Within B3LYP-D4/C-PCM with no outer waters, aqueous-phase [AlF3(OH)]− (four-coordinate tetrahedral, total spin 0) is found to have a bond length d(Al-F) of 1.710 Å and a length of the Al–O(H) bond of 1.741 Å.